DFT results

Formula & Symmetry & System & Method & Result \\
\hline
V$_{12}$FeCoNi$_{2}$ & Fm-3 & - & AM05 & density of states within about 0.4 eV of the Fermi energy 1.025 states/eV per atom; mixing energy relative to V$_{6}$CoNi and V$_{6}$FeNi in the Pm-3 structure -2.325 meV per atom \\
Si$_{4}$C & I-4m2 & substitutional antimony on the silicon site (SbSi) (site 5 of 5), 12.5% Sb substitution & GFN1-xTB (tight binding) & density of states within about 0.4 eV of the Fermi energy 0.215 states/eV per atom \\
tungsten monocarbide (WC) & Fm-3m & - & r2SCAN & density of states within about 0.4 eV of the Fermi energy 0.499 states/eV per atom; largest normal-mode wavenumber at the simulation cell's Brillouin-zone center 505.5 cm⁻¹ \\
Hf3SSe4Te & P3m1 & - & optB88-vdW & density of states within about 0.4 eV of the Fermi energy 0.147 states/eV per atom \\
CoNi$_{4}$AlSi$_{4}$ & Cmmm & - & BLYP & density of states within about 0.4 eV of the Fermi energy 0.367 states/eV per atom \\
WMoIrCo$_{5}$ & Amm2 & - & MS2 & density of states within about 0.4 eV of the Fermi energy 0.582 states/eV per atom; near-E$_{F}$ spin polarization 19.45 %; maximum local spin moment 1.167 μB \\
Si2CGe & Pmm2 & neutral C-on-Si antisite (next to 2 Ge and 2 Si), 32-atom cell & LDA & density of states within about 0.4 eV of the Fermi energy 0.101 states/eV per atom \\
Si$_{3}$C & R-3m & substitutional sulfur on the carbon site (SC), on 1 of 8 sublattice sites & TPSS & density of states within about 0.4 eV of the Fermi energy 0.112 states/eV per atom \\
W2NbS4Se2 & Cm & Cl substituting for S (site 3 of 4), 12.5% Cl & GFN1-xTB (tight binding) & density of states within about 0.4 eV of the Fermi energy 0.274 states/eV per atom \\
Ga$_{2}$NAs & P3m1 & - & LDA & density of states within about 0.4 eV of the Fermi energy 0.149 states/eV per atom \\
tetragonal zirconium trialuminide & - & substitutional mercury on the aluminum site (HgAl) (site 3 of 3), 4.17% Hg substitution & PBE & density of states within about 0.4 eV of the Fermi energy 0.276 states/eV per atom \\
C15 ZrW$_{2}$ & - & neutral tungsten-on-zirconium antisite defect (WZr), supercell of 24 atoms & PBE & density of states within about 0.4 eV of the Fermi energy 0.497 states/eV per atom \\
B2 YCu & - & - & LDA & density of states within about 0.4 eV of the Fermi energy 0.738 states/eV per atom \\
Ge & Ia-3 & - & MS2 & density of states within about 0.4 eV of the Fermi energy 0.158 states/eV per atom \\
PdNiSi$_{2}$ & P2$_{1}$/m & substitutional indium on the palladium site (InPd), on 1 of 8 sublattice sites & PBE & density of states within about 0.4 eV of the Fermi energy 0.363 states/eV per atom \\
Pd2SiGe & Pmc21 & - & PBEsol & density of states within about 0.4 eV of the Fermi energy 0.274 states/eV per atom \\